Calculated properties

Crystal, Symmetry, System, Method, Volume [Å³ per atom]
LaHfNO2, "Pmma, No. 51", -, GGA-PBEsol, 13.9
Sn3GeTe8, "P2/m, No. 10", -, PBE+D3(BJ), 29.5
CdMgSn2O6, "R3, No. 146", ε_biax = +2.4% in the (11-20) plane, MACE-MPA-0 (machine-learned potential), 12.9
Sn3Ge5, "P3m1, No. 156", "ε_[11-20] = +1.5%, uniaxial", MACE-MPA-0 (machine-learned potential), 27.9